{"formula": "vacuum-separated HfO₂ (100) slab containing 6 cation planes and constructed from the antipolar orthorhombic structure (space group Pbca)", "case": "orientation given for a 10.0 × 5.2 × 5.0 Å bulk cell, 1×2 slab cell, adsorbate-free", "xc": "r2SCAN+rVV10", "remark": "not checked against measurements", "effective coordination number (ECoN) of cation layer 1, counted from the surface (average of the two surfaces)": 5.05, "effective coordination number (ECoN) of cation layer 2, counted from the surface (average of the two surfaces)": 6.7, "effective coordination number (ECoN) of cation layer 3, counted from the surface (average of the two surfaces)": 6.9}
{"formula": "a free-standing (001) film of 6 cation layers cut from polar orthorhombic (Pca21) Hf0.5Zr0.5O2", "case": "polar axis c, Hf and Zr in alternate planes, with 2 NH3 taken up on each face per 26 Å² cell, faces named by its polarization as cut", "xc": "r2SCAN+rVV10", "remark": "not checked against measurements; the film left that phase as it relaxed, and what it became depends on the search", "effective coordination number (ECN) in cation layer 1, counting from the positively polarised face": 6.6, "effective coordination number (ECN) in cation layer 2, counting from the positively polarised face": 6.8, "effective coordination number (ECN) in cation layer 3, counting from the positively polarised face": 6.8, "effective coordination number (ECN) in cation layer 4, counting from the positively polarised face": 6.8, "effective coordination number (ECN) in cation layer 5, counting from the positively polarised face": 6.7, "effective coordination number (ECN) in cation layer 6, counting from the positively polarised face": 6.6}
{"formula": "slab model of the orthorhombic Pca21 ZrO₂ (011) surface (free-standing, 6 cation layers)", "case": "P_s along c, 1×2 surface mesh, O²⁻ added to and removed from the positive and negative faces respectively, 1 each per 76 Å² cell", "xc": "r2SCAN+rVV10", "remark": "not checked against measurements", "effective coordination number (ECN) in cation layer 1, counting from the positively polarised face": 5.2, "effective coordination number (ECN) in cation layer 2, counting from the positively polarised face": 6.7, "effective coordination number (ECN) in cation layer 3, counting from the positively polarised face": 6.7, "effective coordination number (ECN) in cation layer 4, counting from the positively polarised face": 6.2, "effective coordination number (ECN) in cation layer 5, counting from the positively polarised face": 6.4, "effective coordination number (ECN) in cation layer 6, counting from the positively polarised face": 5.0}